Computed values

Formula & Space group & Functional & Mean atomic volume [Å³/atom] \\
\hline
W2NiPt & Pmm2 & PET-OMat-S (machine-learned potential) & 14.6 \\